First-principles data

Task: estimate the DFT (PBE) result for Li$_4$Rh$_2$HgPb [R3m].
Answer: cell volume per atom 16.2 Å³/atom

Q: What does DFT (PBEsol) give for stannite Cu$_2$CdGeSe$_4$ [I$\bar{4}$2m] (-0.75% biaxial strain in the (110) plane)?
A: The elastic strain energy is 0.921 meV atom⁻¹ and the average of the two in-plane principal stresses (tension taken as positive) is -0.819 GPa.

Task: estimate the GW (G0W0@PBE) result for In3GaO6 [R3].
Answer: calculated minimum direct energy gap 2.310 eV

Q: What does DFT (PBE) give for ZrO2 [Pca21]?
A: The calculated E$_g$ is 3.93 eV.
Experimentally, ZrO2 (phase not stated) has a band gap of 5.8 eV (indirect).

Task: estimate the DFT (PBEsol) result for K2SnF6 [P-3m1].
Answer: cell volume per atom 15.4 Å³/atom

Task: estimate the MACE-MPA-0+D3(BJ) (machine-learned potential) result for KLaSn$_2$O$_6$ [Fm$\bar{3}$m].
Answer: relative energy vs. the P4/mmm polymorph 97.23 meV atom⁻¹

Task: estimate the DFT (PBEsol) result for MoP [P6$_3$/mmc].
Answer: crystal density 7.444 g/cm3, average distance from each atom to its closest neighbor 2.437 Å, a-axis length 3.204 Å, unit-cell edge length c 12.74 Å and mean distance d$_{avg}$ of the 6 nearest atoms from the P site 2.441 Å
Measurements on MoP (P-6m2) find a density of 7.34 g/cm³.

Task: estimate the DFT-LDA result for HfSiO$_4$ [Cmmm].
Answer: calculated minimum direct energy gap 1.813 eV

Task: estimate the optB86b-vdW result for AuHO [Aem2] (-0.8% biaxial strain in the (100) plane).
Answer: calculated minimum direct energy gap 0.376 eV

Q: What does LAK give for NbVO$_5$ [Cm] (+3% biaxial strain in the (001) plane, other dimensions held)?
A: The directional harmonic mean hole mass ⟨1/m$_h$*⟩⁻¹ is 2.270 m_e.

Task: estimate the optB88-vdW result for Au$_3$Ag$_4$In$_5$ [P3m1] (+1% biaxial strain in the (0001) plane, other dimensions held).
Answer: density of states within about 0.4 eV of the Fermi energy 0.343 states/eV per atom

Q: What does GW (G0W0@LDA) give for ordered Sn$_{0.5}$Si$_{0.5}$O$_2$ [Cmmm] (-1.5% biaxial strain in the (100) plane)?
A: The calculated E$_g$ is 4.58 eV.